{"formula": "wurtzite OZn", "sg": "P6₃mc", "case": "fluorine-vacancy pair (F(O)–V(Zn)), charge 0, spin 1/2, about C1 symmetry, nucleus: F with 3 Zn at 2.04 to 2.06 Å, part of the defect, 3.65 Å from the atom with the most spin", "xc": "HSE06 hybrid DFT", "remark": "in a test radical the isotropic part was over 25% off the all-electron value", "principal fluorine-19 hyperfine coupling closest to zero [MHz]": 2.96, "principal fluorine-19 hyperfine coupling of intermediate magnitude [MHz]": -3.18, "¹⁹F principal hyperfine coupling constant (largest in magnitude) [MHz]": -3.21, "core-polarization contribution to the isotropic ¹⁹F hyperfine constant [MHz]": -0.53}